Calculated properties

Ca2V2O7 [C2/m], (110) surface, 16.7 Å film
functional: HISS
ionization energy: 8.52 eV

NiGaF6(10-10) slab [#148], slab thickness = 5.6 Å
functional: HSE
remark: doubtful: this k-mesh is coarse for a metal
ionization energy: 11.08 eV

NaLuPo2(11-20) slab [#166], slab thickness = 6.6 Å
functional: PBEsol+D3
ionization energy: 3.97 eV

PbSnS2, (10-10) film, about 8 Å thick ({211} on the underlying cubic axes), with Hg for the outermost Pb
functional: r²SCAN
ionization energy: 4.73 eV

SnPt3S2Se6 [#6], two-dimensional structure, 1-layer-thick film
functional: MS-B86bl
remark: doubtful
ionization energy: 5.55 eV

SrCoRuGe2(100) slab [#119], slab thickness = 8.2 Å
functional: r²SCAN
ionization energy: 4.12 eV

HgTeCl [#2], two-dimensional structure, 2 layers thick
functional: LDA
ionization energy: 5.60 eV

CsKNa2Te2(10-10) slab [#164], slab thickness = 9.3 Å
functional: r²SCAN
ionization energy: 4.01 eV